{"compound": "Al4NiY", "space_group": "Cmcm", "method": "DFT (r2SCAN)", "r2SCAN electron-phonon resistivity at 300 K in the lowest-resistivity direction [uOhm cm]": 12.21}
{"compound": "PdLi2H2", "space_group": "I4/mmm", "method": "DFT (r2SCAN)", "r2SCAN electron-phonon resistivity at 300 K in the lowest-resistivity direction [uOhm cm]": 7.35, "resistivity anisotropy ρ_max/ρ_min (r2SCAN)": 18.38, "electrical resistivity due to phonon scattering at 77 K, calculated with Ziman's formula and the r2SCAN functional [uOhm cm]": 0.78, "temperature coefficient of resistivity (TCR) due to electron-phonon scattering at 300 K [% per K]": 0.560, "Drude relaxation time at 300 K (r2SCAN) [fs]": 43.1, "Drude plasma frequency calculated with r2SCAN [eV]": 3.25}